Computed values

- K2CdSnS4 (C2): r2SCAN+D3(BJ) enthalpy of formation -1.1 eV atom⁻¹
- Fe5Pt4Pd (P4/mmm): DFT (PBEsol) enthalpy of formation -0.2 eV atom⁻¹
- Zn2SiO4 (I-42d): DFT (LDA) (remark: doubtful: it includes the strain energy of another functional's geometry) enthalpy of formation -2.3 eV atom⁻¹ [measured: Zn2SiO4 (R-3): formation enthalpy -2.4233 eV/atom (298 K)]
- Ta2MoFe (Fm-3m): PET-OMat-S (machine-learned potential) enthalpy of formation -0.2 eV atom⁻¹
- PbCd3SSe3 (Pmm2): MS2 (remark: doubtful: it includes the strain energy of another functional's geometry) enthalpy of formation -0.5 eV atom⁻¹
- Hf5Mn4Ga (P4/mmm): DFT (r2SCAN) enthalpy of formation -0.1 eV atom⁻¹
- BaSrZn2SiSn (P3m1): r2SCAN+SOC (remark: doubtful: it includes the strain energy of another functional's geometry) enthalpy of formation -0.5 eV atom⁻¹
- ZrNbN (P4/nmm): DFT (PBEsol) enthalpy of formation -1.2 eV atom⁻¹
- Hf2Ti2Cr3N7 (R3m): MACE-MPA-0 (machine-learned potential) enthalpy of formation -1.2 eV atom⁻¹
- BiSbSeTe2 (R3m), isolated sheet, 1 layer: rev-vdW-DF2 enthalpy of formation -0.1 eV atom⁻¹
- CoNi (Pnma): DFT (r2SCAN) enthalpy of formation 0.0 eV atom⁻¹
- CaRu2GeAs (I4mm): DFT (PBEsol) enthalpy of formation -0.6 eV atom⁻¹
- Au8Ag3 (C2/m): hybrid DFT (HSE06) (remark: doubtful: it includes the strain energy of another functional's geometry) enthalpy of formation 0.0 eV atom⁻¹
- IrB2 (Pmmn): MS-PBEl enthalpy of formation 0.0 eV atom⁻¹
- Pb8Se3S5 (P2/m): vdW-DF3-opt1 (remark: doubtful: it includes the strain energy of another functional's geometry) enthalpy of formation -0.6 eV atom⁻¹
- Ba2BiSbO6 (C2/m): DFT (r2SCAN) enthalpy of formation -2.3 eV atom⁻¹
- TiNi2CuAl2 (Amm2): DFT (PBEsol) enthalpy of formation -0.4 eV atom⁻¹
- HfAgCuIn (F-43m): r2SCAN+SOC (remark: doubtful: it includes the strain energy of another functional's geometry) enthalpy of formation -0.1 eV atom⁻¹
- TiTaWAl (P4mm): DFT (PBEsol) enthalpy of formation -0.2 eV atom⁻¹
- Fe5Ge3 (Im-3m): DFT (PBEsol) enthalpy of formation -0.1 eV atom⁻¹
- Sc2Ni3Si (P6_3/mmc): r2SCAN+rVV10 enthalpy of formation -0.8 eV atom⁻¹
- La5TlSe4 (I4/m): DFT (r2SCAN) enthalpy of formation -1.9 eV atom⁻¹
- Ag2Cu7 (C2/m): DFT (PBEsol) enthalpy of formation 0.1 eV atom⁻¹
- Ti6NiAg3Al2 (I4mm): r2SCAN+rVV10 enthalpy of formation -0.1 eV atom⁻¹